Calculated properties

Compound  System  Functional  Hirshfeld charge per Li atom [e]  Hirshfeld charge per Br atom [e]
gaseous [LiBr]2  name: lithium bromide dimer  ωB97X-D3(BJ)  0.40  -0.40